DFT (PBEsol) run on wurtzite AlN in P63mc, No. 186, magnesium interstitial (Mg_i), zero net charge finished: d(Mg–N) to the closest N atom = 1.99 Å, k_stretch(Mg–N) for the nearest N = 7.2 eV/Å², Mg–N distance (2nd to 3rd nearest N atoms) = 2.20 Å, k_stretch(Mg–N) for the 2nd–3rd closest N atoms to Mg = 0.7 eV/Å², interatomic distance r between Mg and its 4th–5th closest N atoms = 2.26 Å, bond-stretching force constant k between Mg and its 4th through 5th closest N atoms = 0.4 eV/Å²
r2SCAN + T-matrix and Boltzmann transport run on diamond cubic Si in Fd-3m, interstitial Cu, neutral, 1 unpaired electron, 1e20 defects/cm³ (remark: this method missed its lab check; leaves out scattering by the defect's spin or reorientation; sensitive to a small gap between the defect's levels) finished: ⟨τ_ph-def⁻¹⟩ at 1 THz = 0.38 ns⁻¹, ⟨τ_ph-def⁻¹⟩ at 1.5 THz = 8.7 ns⁻¹, ⟨τ_ph-def⁻¹⟩ at 2 THz = 580 ns⁻¹, ⟨τ_ph-def⁻¹⟩ at 3 THz = 23 ns⁻¹, ⟨τ_ph-def⁻¹⟩ at 4 THz = 54 ns⁻¹, ⟨τ_ph-def⁻¹⟩ at 6 THz = 69 ns⁻¹
r2SCAN meta-GGA run on TiO2 in I41/amd, No. 141, anatase, shear system (011)[100], all other stress components zero (remark: on a k-mesh that may miss the band edges) finished: computed bandgap under a shear strain of 14% = 2.50 eV, computed bandgap under a shear strain of 14.9% = 2.55 eV, computed bandgap under a shear strain of 15.3% = 2.66 eV, computed bandgap under a shear strain of 15.8% = 3.00 eV, computed bandgap under a shear strain of 17.5% = 2.96 eV
r2SCAN meta-GGA run on AlMo3 in Pm-3n, No. 223, silver diffusion via vacancies, on the Mo sublattice, in a pair with one Mo vacancy (remark: not checked against measurements) finished: solute–vacancy binding energy (positive = attractive) = 1.35 eV
HSE06 hybrid DFT run on baddeleyite-type HfO2, nitrogen interstitial neighboring a niobium dopant on a hafnium site (N_i–Nb_Hf), charge-state-specific ground-state geometry (remark: the pair may not be bound; not checked against measurements) finished: V_rel (q = +3, E_F = VBM) = 1.7 Å³, ΔV_rel (q = +3, E_F = E_C) = 1.9 Å³
ωB97M-V/SMD//B3LYP-D4 run on the aqueous cleavage of the Si-N bond of SiF3-N(CH3)2 (a cluster model of SiCN) by HF2⁻, 3 further explicit waters, etchant at 1 mol/L, associative path (remark: this method missed its lab check; the change with temperature is unreliable; ωB97M-V's Si-N barriers are far below those from measured etch rates) finished: Gibbs energy of activation at 80 °C taken as the largest increase from the reactants or any preceding minimum = 57.5 kJ/mol, log10 of the per-bond transition state theory rate in s⁻¹ at 80 °C in 1 M etchant = 4.4
rev-vdW-DF2//r2SCAN+rVV10 run on fluorine-terminated bixbyite-type Y2O3(111) with a F surface density of 3.1 nm⁻², reaction Y(TMEDA)* + 3 F* → Y vacancy + YF3(TMEDA)(g) (TMEDA = tetramethylethylenediamine) at a top Y atom (originally bonded to 3 O and 3 F), 1.94 nm² surface cell (remark: not checked against measurements) finished: etch product desorption energy = 6.59 eV
ωB97M(2) with measured sublimation enthalpies run on reaction 2 AlH3(N(CH3)3)(g) + 2 WOCl4(g) → W(s) + WO2Cl2(g) + 2 AlCl3(g) + 2 N(CH3)3(g) + 3 H2(g) (remark: the same calculation in ωB97M-V missed its lab check) finished: enthalpy change of the reaction at 298 K = -4.70 eV
LAK on r2SCAN geometries run on GaP (space group F-43m) doped with 3.9×10²⁰ cm⁻³ S occupying 1.56% of the P sublattice, regularly spaced neutral dopants, constrained to the pristine r2SCAN cell, no SO coupling (remark: the same calculation in HSE06 missed its lab check) finished: computed E_g(charged) − E_g(neutral) for the undoped host with as many extra electrons in jellium = 0.001 eV
optB88-vdW//rev-vdW-DF2 run on the reaction NH3* → NH2* + H* on Si/Ti-terminated C54-TiSi2(131) (axes a < b < c) (remark: not checked against measurements) finished: reaction energy with each species adsorbed separately = 0.09 eV
G₀W₀@r2SCAN + r2SCAN+rVV10 relaxation energies run on CdMg3Te4 in P-43m, No. 215, nitrogen interstitial (N_i), alloy with an ordered atomic arrangement (remark: a lower state may be missing; spin-orbit coupling matters here, and is left out; a charge may not be stable; an unsure finite-size correction; the host's gap may be too narrow; not converged with the cell's size; not checked against measurements) finished: transition level ε(-/3-) measured from the VBM = 3.07 eV
r2SCAN+rVV10 run on short-circuited Ru(0001)/ZrO2(111)/Ru(0001) capacitor with a polar Pca2_1 film, 6 cation planes thick, hcp Ru strained to fit the film, abrupt single-domain model, polarization counted from cubic fluorite, polarized from bottom to top, with one O vacancy just under cation plane 6 from the bottom (by its place in the cubic fluorite), on a site that is fourfold in the bulk, one per 46 Å², neutral cell (remark: not checked against measurements) finished: defect-induced change in total Bader electron population of the bottom electrode's host atoms = 0.10, number of electrons donated by the defect to the top electrode's own atoms (Bader analysis) = 0.49
r2SCAN meta-GGA run on AlRu in Pm-3m, No. 221, beryllium diffusion via vacancies, on the Al sublattice, in a pair with one Al vacancy (remark: not checked against measurements; an upper bound; activation energies built on it missed their lab check) finished: migration barrier in all three dimensions = 3.20 eV, peak energy of the highest impurity–vacancy exchange step, measured from the most strongly bound impurity–vacancy pair = 2.57 eV
r2SCAN+rVV10 run on free-standing (100) slab of tetragonal (P42/nmc) Hf0.5Zr0.5O2 with 8 cation layers, 3.6 × 3.6 × 5.2 Å cell setting, Hf/Zr ordered in alternate layers, 1 O removed per 37 Å² of each surface and 2 Cl added per atom removed (remark: not checked against measurements) finished: distance between cation planes 1 and 2, counting inward from the surface (average of top and bottom faces) = 1.544 Å, distance between cation planes 2 and 3, counting inward from the surface (average of top and bottom faces) = 1.938 Å, distance between cation planes 3 and 4, counting inward from the surface (average of top and bottom faces) = 1.740 Å, distance between cation planes 4 and 5, counting inward from the surface (average of top and bottom faces) = 1.825 Å
DD-PBE0 on HSE06 geometries run on monoclinic ZrO2 in P21/c, La on Zr's site next to interstitial H, charge -1, spin 1/2, about C1 symmetry, nucleus: Zr with 7 O at 2.09 to 2.27 Å, 3.32 Å from the atom with the most spin (remark: hardly checked against measurements for such a metal; this charge is never the stable one; much of the isotropic part may be the PAW potential's error; the isotropic part is numerically unsure by about 3 MHz; the orbital term is left out, and may be large; the isotropic part lacks core polarization) finished: isotropic ⁹¹Zr HFCC = 24.5 MHz
DD-PBE0 on HSE06 geometries run on β-Ga2O3, strontium dopant on a gallium site (Sr_Ga), charge +1, spin 1, on the Ga site with 6 O at a mean 2.00 Å, about Cs symmetry, nucleus: Ga with 6 O at 1.92 to 2.07 Å, 3.24 Å from the atom with the most spin, mean of 2 alike (remark: a lower, rearranged state exists; the isotropic part lacks core polarization) finished: A_iso(⁶⁹Ga) = -15.3 MHz, anisotropic part (A∥ − a_iso)/2 of the ⁶⁹Ga hyperfine interaction = 0.21 MHz
DFT (PBEsol) run on ScAl3 in Pm-3m, No. 221, L12 structure, tension along [100] at a constant negative pressure of −2 GPa, other stresses relaxed, stress and strain taken relative to the hydrostatic state (remark: past the first instability in r2SCAN) finished: true stress at 12.5% elongation = 12.8 GPa, true stress at 15% elongation = 13.5 GPa, true stress at 17.5% elongation = 14.3 GPa, true stress at 20% elongation = 15.1 GPa, true stress at 22.5% elongation = 15.8 GPa, true stress at 25% elongation = 16.2 GPa
HSE06 hybrid DFT run on wurtzite ZnO in P63mc, Ag on Zn's site next to a vacancy of O, charge 0, spin 1/2, about Cs symmetry (remark: this charge is never the stable one) finished: net spin magnetization summed over all Ag sites = 0.19 electrons, net spin magnetization summed over all O sites = 0.37 electrons, net spin magnetization summed over all Zn sites = 0.43 electrons
r2SCAN+rVV10 run on Sc-doped rocksalt ZnO with Sc on 12.5% of cation sites and charge-compensating cation vacancies on 6.25%, stress-free, Zn39Sc6O48 SQS supercell, one configuration finished: cell volume normalised by the number of cation sites = 19.57 Å³
r2SCAN+rVV10 run on O-adsorbed ZrN(100) (θ = 7.2 O/nm², initially adsorbate-free surface), 0.84 nm² surface cell (remark: a rebuilt layer, which a real surface needn't reach; the slab may be too thin) finished: q_Zr from Bader analysis before modification, averaged over surface Zr that will bond to 1 added O = 1.99 e, mean net atomic charge (Bader) after modification, surface Zr with 1 added O neighbors = 2.39 e, average initial length of the Zr–N back bonds left unbroken by the modification, for surface Zr atoms that bond to 1 added O = 2.268 Å, avg. Zr-N back bond length, modified surface, intact bonds, surface Zr with 1 added O = 2.259 Å
r2SCAN+rVV10 run on bare Mo(110) surface, band of the umbrella of CH3 bonded to C (the higher in wavenumber of 2 such; 2 modes per cell) at the reacting site after the step Ru(dmbd)(CO)3 → Ru(dmbd)(CO)2* + CO* (dmbd = 2,3-dimethylbutadiene), cell area 1.1 nm² (remark: not checked against measurements; the product may have lower forms) finished: IR intensity per cell from the dynamic dipole normal to the surface = 1.8 km/mol
harmonic transition-state theory on rev-vdW-DF2 run on reaction N2* → 2 N* on Al/Cu-terminated θ-CuAl2(101) (remark: this method missed its lab check on barriers) finished: 200 °C forward rate constant, log10(k/s⁻¹) = 5.3, 300 °C forward rate constant, log10(k/s⁻¹) = 5.9, 400 °C forward rate constant, log10(k/s⁻¹) = 6.4, log10 of the reactive sticking coefficient at 300 °C = -6.5
HSE06 ΔSCF on r2SCAN geometries run on amorphous In-Ga-Zn oxide (In:Ga:Zn = 1:3:2), O atom (of a hydroxyl; neighbours Ga at 1.95 Å (which has 5 O), Ga at 1.99 Å (5 O); H at 0.974 Å; 0.97 Å from the defect) at interstitial H (charge +1; as a hydroxyl; nearest metals Ga at 2.5 Å, Ga at 2.5 Å, Ga at 3.3 Å, Zn at 3.4 Å and Ga at 3.5 Å) (remark: a learned potential made the glass; without the cell's charged background, about 0.2 eV higher per unit of positive charge) finished: O 1s core-level binding energy shift relative to the O average in the defect-free film = 2.18 eV
r2SCAN+rVV10 run on a single Cu adatom on monolayer WSe2 under 3% of biaxial tension finished: nearest-neighbour distance to Se at the saddle point for the most facile hop = 2.38 Å, height above the topmost atom of the clean surface at the saddle point of the lowest-barrier hop = 1.66 Å, Bader charge in the transition state (TS) of the easiest hop = 0.21 e, magnitude of the Hirshfeld atomic spin population N↑ − N↓ of the adatom at the easiest hop's saddle point = 0.43 Bohr magnetons
r2SCAN meta-GGA run on Ru diffusion along the Σ3 (112)[1-10] symmetric tilt grain boundary in fcc Rh (remark: this method missed its lab check) finished: Q along [1-10] (formation + migration) = 2.70 eV, Q along [11-1] (formation + migration) = 2.73 eV
r2SCAN meta-GGA run on Mg/Nb co-doped tetragonal Hf0.5Zr0.5O2 (P42/nmc) with 6.25% Mg and 12.5% Nb on the cation sites, stress-free, Hf13Zr13Nb4Mg2O64 SQS supercell, one configuration (remark: not checked against measurements; the tetragonal cell is distorted, and is tetragonal only on average) finished: shortest pseudocubic lattice parameter = 5.057 Å, pseudocubic lattice parameter b_pc, with a_pc ≤ b_pc ≤ c_pc = 5.065 Å, max(a_pc, b_pc, c_pc) = 5.231 Å
RPBE//r2SCAN+rVV10 run on Ge(111) with a full layer of H, one on each top Ge atom, etch step (*Ge)GeI3 → *GeI + GeI2(g) (GeI2 leaving; once the site has reacted with 2 HI), 1.25 nm² surface cell (remark: r2SCAN+rVV10 missed its lab check on barriers; the saddle may be that of another motion) finished: E_a = 0.23 eV, activation energy of the reverse reaction, measured from an intermediate = 0.51 eV, effective activation energy E_a,eff (largest uphill climb from any state to a later one, desorption included) = 0.23 eV
r2SCAN+rVV10 on rev-vdW-DF2 geometries run on bare CoSi2(111), ending in a Si-Co-Si trilayer, ordered monolayer of the thiol C18H38S (R-SH → RS* + ½ H2, R = octadecyl) (remark: this kind of calculation missed its lab check) finished: grafting density giving the lowest per-molecule energy (of 3.28, 4.1 and 5.47) = 3.28 molecules/nm²
r2SCAN meta-GGA run on a-SnO2:H_i, q = -1, H attached to an O that binds Sn at 2.04 Å and 2.17 Å, with the second-nearest O 1.54 Å from H (remark: a learned potential made the glass; this method's wavenumbers just missed their lab check) finished: O-H stretching frequency in the harmonic approximation = 2710 cm⁻¹, d(O–H) = 1.017 Å, Bader atomic charge of H = 0.64 e
r2SCAN+rVV10 run on MgO(100) at zero adsorbate coverage, reaction Mg* + 2 HCl(g) + 2 PEt3(g) → Mg vacancy holding 2 H + MgCl2(PEt3)2(g) at a top Mg atom (originally bonded to 5 O), 1.41 nm² surface cell (remark: not checked against measurements) finished: energy of the overall reaction per atom removed = -1.33 eV
PBEsol on rescaled r2SCAN geometries run on one oxygen atom introduced into the amorphous Ti38B25N37 structure, one supercell, highest-energy transition state of the easiest percolating path, with Ti atoms at 1.82, 1.85 and 1.91 Å, ZPE not included (remark: not checked against measurements; a most stable site has a host atom moved to another place, and a lower one may have been missed; for H in metallic glasses such barriers are mostly above the measured ones; a learned potential made the glass) finished: diffusion activation energy E_D = 4.01 eV
HSE06 on r2SCAN geometries run on amorphous In-Ga-Zn oxide (In:Ga:Zn = 4:1:1), O atom (bonded to 3 In and 1 Zn at 2.00 to 2.17 Å), defect-free, quenched sample 6 (remark: such values missed their lab check; a learned potential made the glass) finished: electric quadrupole coupling constant C_Q of the O-17 nucleus = 2.00 MHz